Computed values

[HSE] CO on S's site in free-standing monolayer 2H-MoS2: most stable charge with Fermi level in mid gap = 0.00 e, highest stable charge = 0.00 e, lowest stable charge = -1 e